Computed values

Within LDA (VWN), Hf2NbS3Te3 in P3m1, No. 156 is found to have a theoretical band-gap energy of 0.00 eV.
InAl4PSb4 in I-4, No. 82 was studied in DFT-HSE06, where its theoretical band-gap energy equals 1.78 eV.
Mg3ZnO4 in Pm was studied in DFT-HSE06, where its theoretical band-gap energy equals 4.34 eV.
Within DFT-HSE06, Mg6Se4TeS in Cm, No. 8 is found to have a theoretical band-gap energy of 2.78 eV.
Within DFT-PBEsol, IrRhPt10 in C2/m, No. 12 ((001)-plane biaxial strain: +4.5%, cell clamped out of plane) is found to have a theoretical band-gap energy of 0.00 eV.
Within DFT-HSE06, PbHgS2 in Pmc2_1, No. 26 (with the lattice vectors of CdHgS2) is found to have a theoretical band-gap energy of 1.36 eV.
Within r2SCAN+D3(BJ)-ATM, Na2LiAg3C6 in R32 (+2.25% uniaxial strain along [11-20]) is found to have a theoretical band-gap energy of 2.23 eV.
Au8OF6 in R-3, No. 148 was studied in DFT-HSE06 (remark: doubtful), where its theoretical band-gap energy equals 0.91 eV.
Zn2HgSTe2 in Imm2, No. 44 was studied in HISS, where its theoretical band-gap energy equals 1.46 eV.
Al4AsP3 in Pmm2, No. 25 was studied in DFT-r2SCAN, where its theoretical band-gap energy equals 1.69 eV.
Within r2SCAN+D4, Ga3Al2P2Bi3 in R3m is found to have a theoretical band-gap energy of 0.00 eV.
Within B3LYP+SOC, In6AlAs7 in R3m, No. 160 is found to have a theoretical band-gap energy of 0.59 eV.
ScTl2InCl6 in R3 was studied in rev-vdW-DF2, where its theoretical band-gap energy equals 2.60 eV.
Within M08-SO, Sr2Bi2O7 in Imma, No. 74 (biaxially strained by -0.5% in the (010) plane) is found to have a theoretical band-gap energy of 4.07 eV.
GeC in R-3m, No. 166 (biaxially strained by +3% in the (10-10) plane) was studied in DFT-HSE06, where its theoretical band-gap energy equals 1.01 eV.
Within rev-vdW-DF2, Sn3Ge2S10 in P-3m1 (-0.8% biaxial strain in the (0001) plane) is found to have a theoretical band-gap energy of 0.45 eV.
K2NaBi in F-43m, No. 216 (with the lattice vectors of K2NaSb) was studied in PBE0-1/3, where its theoretical band-gap energy equals 1.79 eV.
CaAuAs in P-62m was studied in DFT-PBEsol, where its theoretical band-gap energy equals 0.00 eV.
Within DFT-HSE06, InGa4As2Sb3 in Imm2, No. 44 (biaxially strained by -1% in the (001) plane) is found to have a theoretical band-gap energy of 0.45 eV.
Experimentally, unstrained BaO (Fm-3m) has a band gap of 4.2 eV (single crystal). rock-salt BaO in Fm-3m (-1.2% biaxial strain in the (001) plane) was studied in DFT-r2SCAN, where its theoretical band-gap energy equals 2.26 eV.
antifluorite Rb2O was studied in DD-r2SCANH, where its theoretical band-gap energy equals 3.79 eV.
AgSiP in R3m, No. 160 was studied in DFT-PBEsol, where its theoretical band-gap energy equals 0.64 eV.
Within DD-RSH-CAM, Pb2SiS4 in Ama2 is found to have a theoretical band-gap energy of 2.76 eV.
In experiments on unstrained BN (h-BN, P63/mmc), the band gap is 6.1 eV. Within rSCAN, wurtzite BN (under uniaxial strain of -4.5% in the [11-20] direction) is found to have a theoretical band-gap energy of 5.29 eV.
Within HISS, HfNbCN in Pmma, No. 51 is found to have a theoretical band-gap energy of 0.00 eV.
Within rMS-RPBEl, CaMg2Ni2 in I4/mmm, No. 139 is found to have a theoretical band-gap energy of 0.00 eV.
CsYSnCl6 in P312, No. 149 ((0001)-plane biaxial strain: -2.25%, cell clamped out of plane) was studied in DD-RSH-CAM, where its theoretical band-gap energy equals 6.41 eV.
BiScO3 in R3c, No. 161 (with the lattice vectors of BiGaO3) was studied in GW (G₀W₀@r2SCAN), where its theoretical band-gap energy equals 4.01 eV.
Within DFT-r2SCAN, Sc4RhIn in P4/mmm, No. 123 is found to have a theoretical band-gap energy of 0.00 eV.
ZrW2S2Se4 in P-3m1, No. 164 was studied in optB88-vdW, where its theoretical band-gap energy equals 0.00 eV.
Within mBEEF, FrBiBr6 in R-3 is found to have a theoretical band-gap energy of 0.63 eV.
LiInSSe in I2_12_12_1, No. 24 (under uniaxial strain of +3% in the [100] direction) was studied in LMBJ, where its theoretical band-gap energy equals 3.04 eV.